DFT results

Cs2ClBr (P4/mmm), Se substituting for Cl, 1 in 8 by r2SCAN+rVV10 (remark: doubtful: it includes the strain energy of another functional's geometry) => ΔE_sub 3.48 eV
SrAlSi (P-6m2, #187), Bi dopant on a Si site, on 1 of 8 sublattice sites by PET-OMat-S (machine-learned potential) => ΔE_sub 0.80 eV